DD-RSH-CAM predicts that the Nb$_\text{In}$ defect in ordered In$_{0.25}$Al$_{0.75}$P (P$\bar{4}$3m) (alloy with ordered site occupancies) has a nearest-neighbor Nb-P distance (charge state -1) of 2.47 angstrom and a distance of the Nb atom from the lattice site, charge -1 of 0.06 angstrom.